Compound  Case  Theory  Remark  Result
F-modified Si(100) (13.5 F nm⁻² added to the bare p(2×2) buckled-dimer reconstruction)  one impact of a neutral 25 eV H atom, incidence: normal, impact parameters: 0.72 Å (F, 1.0 Å above origin) and 1.81 Å (Si, 0.2 Å below origin), slab temperature: 0 K, depth origin: topmost host atom, positive downward  r²SCAN molecular dynamics  one trajectory, not a mean  distance from the projectile to the nearest atom at 44.7 fs 3.02 Å
fluorinated monoclinic HfO2(-111) at a coverage of 18.3 F nm⁻²  one impact of a neutral 25 eV He atom, incidence: normal, impact parameters: 1.14 Å (F, 1.0 Å above origin) and 1.30 Å (Hf, 0.5 Å below origin), slab temperature: 0 K, depth origin: topmost host atom, positive downward  r²SCAN molecular dynamics  one trajectory, not a mean  distance from the projectile to the nearest atom at 0.4 fs 2.79 Å; distance from the projectile to the nearest atom at 2.2 fs 2.21 Å; distance from the projectile to the nearest atom at 4.1 fs 1.69 Å; distance from the projectile to the nearest atom at 6.1 fs 1.32 Å; distance from the projectile to the nearest atom at 8.1 fs 1.35 Å; distance from the projectile to the nearest atom at 10.2 fs 1.69 Å
bare Mo(110)  one impact of a neutral 75 eV Ar atom, incident along the normal, aimed at a point 0.1 Å from the highest Mo atom, on a line that passes 0.10 Å from Mo at the top and 1.47 Å from Mo 2.1 Å below the top, slab at 0 K, depths below the host's highest atom, negative above it  r²SCAN molecular dynamics  one trajectory, not a mean  distance from the projectile to the nearest atom at 22.6 fs 1.76 Å; distance from the projectile to the nearest atom at 30.3 fs 3.12 Å; distance from the projectile to the nearest atom at 37.5 fs 3.47 Å; distance from the projectile to the nearest atom at 44.8 fs 3.90 Å; distance from the projectile to the nearest atom at 52.1 fs 4.36 Å
bare a-Al2O3 surface  one impact of a neutral 35 eV Ar atom, along the normal, targeting a point 0.1 Å from the highest Al, on a line 0.10 Å from Al 0.5 Å below the top and 1.69 Å from O at the top, slab at 0 K, depths under the host's highest atom (negative = above)  r²SCAN molecular dynamics  one trajectory, not a mean; a learned potential made the glass  distance from the projectile to the nearest atom at 1 fs 3.77 Å; distance from the projectile to the nearest atom at 6 fs 3.20 Å; distance from the projectile to the nearest atom at 11 fs 2.56 Å; distance from the projectile to the nearest atom at 16 fs 1.92 Å; distance from the projectile to the nearest atom at 22.3 fs 1.40 Å; distance from the projectile to the nearest atom at 46.6 fs 2.70 Å
initially bare W(110), after adding 14.2 F per nm²  one impact of a neutral 25 eV Ar atom, incident along the normal, on a line that passes 1.68 Å from F 1.6 Å above the top and 1.37 Å from F 1.3 Å above the top, slab at 0 K, depths below the host's highest atom, negative above it  r²SCAN molecular dynamics  one trajectory, not a mean  distance from the projectile to the nearest atom at 44.2 fs 1.99 Å; distance from the projectile to the nearest atom at 63.5 fs 1.98 Å; distance from the projectile to the nearest atom at 77.5 fs 2.39 Å; distance from the projectile to the nearest atom at 90.9 fs 2.67 Å; distance from the projectile to the nearest atom at 103.8 fs 3.07 Å; distance from the projectile to the nearest atom at 116.7 fs 3.44 Å
free monolayer of h-BN  one impact of a neutral 15 eV Ar atom, incident along the normal, aimed at a point 0.1 Å from the highest B atom, on a line that passes 0.10 Å from B at the top and 1.38 Å from N at the top, slab at 0 K, depths below the host's highest atom, negative above it  r²SCAN molecular dynamics  one trajectory, not a mean  distance from the projectile to the nearest atom at 1.3 fs 3.49 Å; distance from the projectile to the nearest atom at 8.9 fs 2.84 Å; distance from the projectile to the nearest atom at 16.6 fs 2.22 Å; distance from the projectile to the nearest atom at 26.2 fs 1.62 Å; distance from the projectile to the nearest atom at 29.8 fs 1.54 Å; distance from the projectile to the nearest atom at 61.9 fs 2.97 Å
α-cristobalite SiO2(101) with 4.9 × 10¹⁴ F atoms/cm²  one impact of a neutral 25 eV Ar atom, incidence: normal, impact parameters: 0.67 Å (F, 0.9 Å above origin) and 1.21 Å (Si, 0.6 Å below origin), slab temperature: 0 K, depth origin: topmost host atom, positive downward  r²SCAN molecular dynamics  one trajectory, not a mean  distance from the projectile to the nearest atom at 1.2 fs 3.24 Å; distance from the projectile to the nearest atom at 7.1 fs 2.60 Å; distance from the projectile to the nearest atom at 13 fs 2.01 Å; distance from the projectile to the nearest atom at 20.4 fs 1.59 Å; distance from the projectile to the nearest atom at 31.6 fs 2.04 Å; distance from the projectile to the nearest atom at 42.7 fs 2.46 Å
bare Cu(111) surface  one impact of a neutral 50 eV Ar atom, θi = 30° from the normal, impact parameters b1 = 0.53 Å and b2 = 1.92 Å (both top-layer Cu), Ts = 0 K, depth = 0 at the topmost host atom, negative above  r²SCAN molecular dynamics  one trajectory, not a mean  distance from the projectile to the nearest atom at 25.3 fs 1.27 Å; distance from the projectile to the nearest atom at 30.3 fs 1.72 Å; distance from the projectile to the nearest atom at 52.9 fs 2.01 Å; distance from the projectile to the nearest atom at 74.1 fs 2.96 Å; distance from the projectile to the nearest atom at 84.5 fs 3.50 Å; distance from the projectile to the nearest atom at 105.2 fs 4.39 Å